{"compound": "bare (110)-oriented tantalum surface", "system": "surface Ta atom (bonded to 2 H and 10 Ta, and to Si of the adsorbate; 0.1 Å above the adsorbate-free surface's top heavy atom) beside reacted SiH4 (split into SiH (on Ta) and 3 × H (on Ta)), adsorbed at a surface density of 0.81 × 10¹⁴ per cm²", "method": "r2SCAN ΔSCF on r2SCAN+rVV10 geometries", "remark": "its lab check passed, but had no case like this; other products may be lower", "Ta 4f7/2 core-level binding energy relative to EF (calibrated against one experimental peak) [eV]": 22.35, "binding energy offset of the tantalum 4f7/2 photoemission peak from the substrate's own peak [eV]": 0.78, "initial-state contribution to the substrate-referenced tantalum 4f7/2 binding-energy shift [eV]": 0.88, "relaxation contribution to the Ta 4f7/2 chemical shift with respect to the substrate peak [eV]": -0.10}
{"compound": "K_i in amorphous TaB2", "system": "initially placed in the largest voids and relaxed, averaged over sites", "method": "r²SCAN", "remark": "a learned potential made the glass", "QB(K), relaxed site [e]": 0.51, "Bader volume of K at rest [Å^3]": 12.2, "local moment on the K atom at its resting site [μ_B]": 0, "equilibrium distance between K and the closest atom [Å]": 2.44}
{"compound": "InGaZnO4", "system": "O recoil, layered, Ga/Zn-ordered structure, axes b < a < c, bonded to 3 In and 1 Zn, 182-atom cell at 0 K, kicked along [0.54 -0.85 1], 38° from pointing at a bonded neighbour, on a line that passes 0.7 Å from the O atom 4.7 Å ahead, one trajectory after a recoil of 18.8 eV", "method": "RPBE on r2SCAN geometries", "remark": "not checked against measurements; may be off, as a trajectory didn't conserve energy well", "trajectory maximum of E_pot − E_pot(perfect crystal) [eV]": 14.26}
{"compound": "amorphous Ga-Zn oxide (Ga:Zn = 2:1)", "system": "O atom (neighbours Ga at 1.84 Å (which has 4 O), Ga at 1.85 Å (4 O), Ga at 2.00 Å (5 O)), defect-free, quenched sample 8, 1 eV broadening, energy scale calibrated to ZnO's measured peak", "method": "r2SCAN with half a core hole", "remark": "not checked against measurements; a learned potential made the glass", "O K-edge XAS peak cross-section (1st of 3 peaks) [Mb]": 1.14, "X-ray absorption cross-section σ at the 2nd of 3 O K-edge peaks [Mb]": 1.19, "O K-edge XANES peak cross-section (peak 3 of 3) [Mb]": 0.47}
{"compound": "H interstitial near the a-SiO2/β-Ga2O3(010) interface", "system": "1.6 Å inside a-SiO2 from interface 2, coordinated by 1 O (q = +1) or 1 Ga (q = -1)", "method": "HSE06", "remark": "one site in one model; shallow levels aren't counted; its depth differs with its charge", "preferred charge state for Fermi level at VBM (β-Ga2O3) [e]": 1, "thermodynamically stable charge state with Fermi level at the conduction band edge of β-Ga2O3 [e]": -1}
{"compound": "4H-SiC", "space_group": "P6_3mc, hexagonal", "system": "(Al_Si + P_Si) complex, 4H polytype, charge 0, on the Si site with 4 C at 1.88 to 1.89 Å, atom: P with 4 C at 1.77 to 1.83 Å, part of the defect", "method": "r2SCAN ΔSCF", "remark": "such values missed their lab check, which had only other elements", "P 2p core-level shift with respect to P_Si in the +1 charge state [eV]": -0.48, "initial-state contribution to the P 2p core-level shift relative to substitutional P on the Si site in charge state +1 [eV]": -0.50, "final-state component of the P 2p CLS (vs. P_Si with q = +1) [eV]": 0.02}
{"compound": "bare Ag(111) facet", "system": "reaction Ti(NMe2)4 → Ti(NMe2)3* + NMe2* (dissociative adsorption), lateral cell area of 1.15 nm²", "method": "RPBE//r2SCAN+rVV10", "remark": "r2SCAN+rVV10 missed its lab check on barriers", "Ea from the adsorbed state [eV]": 1.37, "apparent activation energy (TS relative to the separated reactants) [eV]": 2.93, "reverse activation barrier Ea(rev) [eV]": 0.44, "overall kinetic barrier (largest cumulative energy climb between any state and a later one) [eV]": 2.93}
{"compound": "amorphous In-Ga-O with In:Ga = 1:5", "system": "O atom (bonded to 1 In and 2 Ga; 3.54 Å from the defect) at interstitial H (charge -1; as a hydroxyl; nearest metals Ga at 2.5 Å, Ga at 2.6 Å, Ga at 2.8 Å, Ga at 3.0 Å and Ga at 3.2 Å)", "method": "LAK on r2SCAN geometries", "remark": "such values missed their lab check; a learned potential made the glass; metals trap two of the electrons, and in HSE06 such forms are almost never as stable as charge +1; includes a lasting rearrangement of the glass", "¹⁷O QCC (C_Q) [MHz]": 5.57}
{"compound": "isolated B adatom on Hf(0001)", "method": "PBEsol", "remark": "the same calculation in r2SCAN+rVV10 missed its lab check on barriers", "activation energy for adatom hopping along the easiest direction [eV]": 0.520}
{"compound": "bilayer of SnSSe (Se-Sn-S from the bottom) on SnSSe (S-Sn-Se from the bottom) in AbC CaB stacking", "system": "stacking written from the bottom layer up, anion sites capitalized", "method": "r2SCAN+rVV10", "remark": "not checked against measurements", "interlayer sliding energy measured from the AbC AbC registry [meV per unit cell]": 75.33, "interlayer spacing d (between the facing atomic planes) [Å]": 3.865}
{"compound": "amorphous In-Ga-Zn-O (In:Ga:Zn = 3:2:1)", "system": "O atom (bonded to 1 In and 2 Ga; 3.89 Å from the defect) at interstitial H (charge -1; as H on metal; nearest metals In at 1.9 Å, In at 1.9 Å, Zn at 2.3 Å, In at 2.7 Å and Ga at 3.3 Å)", "method": "r²SCAN", "remark": "such values missed their lab check; a learned potential made the glass; usually not the lowest form at this charge", "¹⁷O QCC (C_Q) [MHz]": 4.88, "EFG asymmetry parameter η": 0.17}
{"compound": "corundum (Al2O3)", "system": "(Ca_Al + Hf_Al) complex, ground-state structure at each charge state q", "method": "HSE06", "remark": "not checked against measurements", "formation energy relative to the unstrained crystal at -1.5% hydrostatic volume strain, defect charge 0 [meV]": 544, "formation energy relative to the unstrained crystal at +1.5% hydrostatic volume strain, defect charge 0 [meV]": -529, "formation enthalpy change of the defect in charge state 0 with -2% equibiaxial strain in the (001) plane [meV]": 1382, "formation enthalpy change of the defect in charge state 0 with +2% equibiaxial strain in the (001) plane [meV]": -1304, "strain-induced shift in formation energy for the lowest-energy defect orientation, uniaxial stress along [100], -1% strain, q = 0 [meV]": 236, "strain-induced shift in formation energy for the lowest-energy defect orientation, uniaxial stress along [100], +1% strain, q = 0 [meV]": -235}
{"compound": "Ir", "space_group": "Fm-3m, cubic", "system": "step edge parallel to [001] between (110) terraces, vicinal model: unreconstructed (650), single-height steps, terrace width = 14.9 Å", "method": "r2SCAN+rVV10 on rescaled PBEsol geometries", "remark": "rough, as it depends on the slab's thickness; such dipoles came out smaller than the few measured ones", "electric dipole moment of one repeat length of step (positive for work function change ΔΦ < 0) [D]": 0.016}
{"compound": "bare (0001)-oriented ruthenium surface", "system": "ordered monolayer of the thiol C6H5F9S (R-SH → RS* + ½ H2, R = 1H,1H,2H,2H-perfluorohexyl), 1-molecule cell, 2.65 molecules/nm²", "method": "rev-vdW-DF2", "remark": "not checked against measurements", "SAM formation energy per molecule vs the unfunctionalized surface and gas-phase precursor (negative if exothermic) [eV]": -2.66, "energy change per unit area on reaction of the gas with the uncoated surface (negative if energy is released) [eV/nm²]": -7.0, "bare-substrate work function [eV]": 5.35}
{"compound": "amorphous In-Ga-Zn-O (In:Ga:Zn = 1:2:1)", "system": "Zn atom (bonded to 4 O at 1.88 to 2.06 Å), undefected host, quenched structure no. 5", "method": "r²SCAN", "remark": "such values missed their lab check; a learned potential made the glass", "⁶⁷Zn quadrupole coupling constant (C_Q) [MHz]": 30.4, "EFG asymmetry parameter η": 0.40}
{"compound": "HfO2", "space_group": "Pca2_1, orthorhombic", "system": "Sr_Hf center, -1 charge state, S = 1/2, symmetry close to C1", "method": "r2SCAN on HSE06 geometries", "remark": "this charge is never the stable one; the electron may be partly the host's own", "N↑ − N↓ summed over all Hf atoms [electrons]": -0.02, "N↑ − N↓ summed over all O atoms [electrons]": 1.00, "N↑ − N↓ summed over all Sr atoms [electrons]": 0.02}
{"compound": "wurtzite AlN", "space_group": "P6_3mc, hexagonal", "system": "(Ge_Al + N_i) complex, charge +1, spin 1/2, about Cs symmetry, nucleus: N with 1 N at 1.34 Å, 1 Ge at 1.83 Å and 1 Al at 1.88 Å, part of the defect and with the most spin", "method": "DD-PBE0 on HSE06 geometries", "isotropic hyperfine parameter A_iso of ¹⁴N [MHz]": 21.2, "dipolar hyperfine coupling T of ¹⁴N (A∥ = A_iso + 2T) [MHz]": 29.9, "e²Qq/h (¹⁴N) [MHz]": -2.71, "spin-up minus spin-down electron count in the atom's Voronoi cell [electrons]": 0.566}
{"compound": "elementary step cyclo[C(CH)CHCHCHCH]* → cyclo[C(C)CHCHCHCH]* + H* on the Rh(100) surface", "method": "rev-vdW-DF2", "remark": "not checked against measurements", "reaction energy at infinite separation of the adsorbed species [eV]": -0.06}
{"compound": "rutile GeO2", "system": "interstitial copper diffusion, path: the lowest for long-range travel along one line, charge +1", "method": "HSE06", "remark": "not checked against measurements", "migration energy [eV]": 0.10}
{"compound": "wurtzite GaN", "system": "(Be_Ga + P_N) complex, charge +1, C1 symmetry, local vibrational mode: the 3rd highest of 8, mainly a stretch of P-Be, in a phonon gap", "method": "r²SCAN", "kinetic energy distribution (KED) fraction for the Be atom in the defect": 0.27, "fractional contribution to the kinetic energy of the mode from one nitrogen atom located 1.73 Å from the defect beryllium": 0.26, "fraction of the mode's kinetic energy on a nearby N atom": 0.14, "fraction of the mode's kinetic energy on a P atom 2.14 Å from the defect's Be atom": 0.12, "inclination to the c axis of the motion of the beryllium atom in the defect [°]": 82}
{"compound": "ZrF4 in the amorphous phase", "system": "reaction Zr(acac)2* + F* + Hacac(g) → Zr(acac)3* + HF(g) at a top Zr atom (originally bonded to 6 F), A = 1.39 nm² per surface cell", "method": "HSE06-D3(BJ)//r2SCAN+rVV10", "remark": "not checked against measurements; a state may be metastable; crowded by its periodic images; one site of one small amorphous model", "ligand uptake energy (negative = exothermic) [eV]": 0.75}
{"compound": "Ti", "space_group": "P63/mmc", "system": "free-standing 0.93 nm thick (0001) film, 4 atomic layers", "method": "PBEsol on rescaled r2SCAN geometries", "remark": "not checked against measurements; the relaxation wasn't fully converged", "energy ΔE above the bulk crystalline phase (T = 0 K) [eV/atom]": 0.493, "energy relative to bulk, normalised to the nominal surface area (T = 0 K) [J/m2]": 2.17}
{"compound": "cubic In2O3", "system": "(N_O + Ti_In) complex, charge +3, spin 1/2, on the In site with 6 O at a mean 2.19 Å, about C1 symmetry, nucleus: In with 5 O at 2.10 to 2.16 Å, 3.53 Å from the atom with the most spin", "method": "HSE06", "remark": "the isotropic part lacks core polarization", "A(¹¹⁵In) principal value (smallest in magnitude) [MHz]": 2.21, "A(¹¹⁵In) principal value (second largest in magnitude) [MHz]": 2.69, "¹¹⁵In HFC tensor principal value of greatest magnitude [MHz]": 9.28}
{"compound": "cleavage of the Si–O bond by aqueous F⁻ in the SiF3-OSi(OH)3 cluster model of SiO2", "system": "4 added explicit waters, c(etchant) = 1 mol/L, along the associative path", "method": "B3LYP-D4/C-PCM", "remark": "this method missed its lab check", "ΔG at 25 °C from the lower to the upper of the two points defining the ωB97M-V barrier [kJ mol⁻¹]": 42.1}
{"compound": "borophosphosilicate glass with three B and two P to 14 Si (modelled as Si28B6P4O75)", "system": "reaction P=O + H2 → P(H)-OH of one molecule with one P=O bond, lowest found in a search over such bonds", "method": "r2SCAN on r2SCAN+rVV10 geometries", "remark": "the same calculation in r2SCAN+rVV10 missed its lab check on reaction energies; the glass is a bond-switching model", "ΔE_rxn (vs. free molecule + empty glass, negative = favourable) [eV]": 0.40}
{"compound": "an O vacancy near the interface of SiO2 on the polar faces of 4H-SiC", "system": "5.6 Å into the amorphous SiO2 from interface 2, the C face, (000-1), of 4H-SiC against SiO2, total charge 0, reaction: Si-Si + a free H atom → Si• + H-Si, or a bridge of H", "method": "HISS + transition-state theory with a kT/h prefactor", "remark": "one path at one site in one model; not checked against measurements", "log10 of the forward rate constant (s⁻¹) from the ZPE-corrected barrier at 125 °C": 10.7, "log10 of the forward rate constant (s⁻¹) from the ZPE-corrected barrier at 400 °C": 11.9, "common logarithm of the zero-point-corrected back-reaction rate in s⁻¹ at 125 °C": -1.3, "common logarithm of the zero-point-corrected back-reaction rate in s⁻¹ at 400 °C": 4.7}
{"compound": "AlI3 on Al/Ni-terminated NiAl(110) with preadsorbed Cp (3.7 nm⁻²)", "system": "lateral cell area: 1.64 nm²", "method": "rev-vdW-DF2", "remark": "this method missed its lab check on clean surfaces; an adsorbed state may be short-lived; it may split as it lands; the clean surface's cell may differ in width; it binds differently on the clean surface", "ΔE_ads relative to the clean surface (positive = weaker adsorption) [eV]": 0.60}
{"compound": "dissociation of adsorbed CH2NH into adsorbed CH2N and H on the Si/Ti-terminated Ti5Si3(0001) surface", "method": "optB88-vdW//rev-vdW-DF2", "remark": "the same calculation in rev-vdW-DF2 missed its lab check; the program warned about an electronic state", "Ea from the adsorbed reactant [eV]": 0.58, "energy of the activated complex relative to the reactant in the gas phase [eV]": -2.16}
{"compound": "O vacancy with added N near the interface of HfO2/SiO2 on Si0.75Ge0.25(001) strained to Si", "system": "in a-SiO2, 0.1 Å from Si0.75Ge0.25/SiO2 interface 1 at the top Si0.75Ge0.25(001) surface", "method": "r²SCAN", "remark": "one site in one model; one charge is only metastable; the same calculation in HSE06 missed its lab check", "thermodynamic charge-state transition energy (+1/0) from the valence band top of Si0.75Ge0.25 [eV]": -0.88}
{"compound": "α-cristobalite SiO2(101) surface with 4.9 single silanol groups per nm²", "system": "O atom (in C2H6O2Sb; bonded to H and Sb; accepting an H bond from O, donating an H bond to O) of the adsorbed product of the step O-Sb(OEt)2* + H2O → O-Sb(OH)(OEt)* + EtOH (earlier: Sb(OEt)3 binds at O-H and loses OEt as EtOH), adsorbed at a surface density of 0.61 × 10¹⁴ per cm²", "method": "HSE06 ΔSCF on r2SCAN+rVV10 geometries", "remark": "not checked against measurements; the product may have lower forms; less sure, as electrons probably drifted into a level that the hole pulls down", "O 1s CLS relative to O coordinated to 2 H in an isolated H2O molecule [eV]": -2.11}
{"compound": "bare GaAs(110)", "system": "etch step *AsH + HCl(g) → Cl (on 1 Ga) + *AsH-H (HCl splitting its H-Cl bond; once the site has reacted with 1 HCl), 1.35 nm² cell", "method": "r2SCAN+rVV10", "As-H distance at the transition state (a bond that the reaction forms) [Å]": 1.75, "chlorine–hydrogen separation in the transition state for the bond that breaks [Å]": 1.67, "lower-bound value of the transition structure's imaginary frequency [cm^-1]": 506}
{"compound": "Si0.5Ge0.5(100)-(2×1) with the dangling bond of every dimer atom saturated by one Cl", "system": "O atom (bonded to Ru, and to Si of the surface; one of 2 alike) of intact adsorbed RuO4, adsorbed at a surface density of 0.82 × 10¹⁴ per cm²", "method": "r2SCAN on r2SCAN+rVV10 geometries", "remark": "one random arrangement of the alloy; at best metastable, as a reacted form is lower; a bond of the surface opens", "net Bader charge of the oxygen atom in the ground state [e]": -1.19, "highest minus lowest initial-state O 1s core-level shift (CLS) among like atoms [eV]": 0.08}